Calculated properties

AlBPSb (space group Pm), -3% biaxial strain in the (001) plane, other dimensions held
functional: r²SCAN
remark: doubtful: the k-mesh, or the interpolation on it, may be too coarse
average DOS within approximately ±0.2 eV of the Fermi level: 0.139 states/eV per atom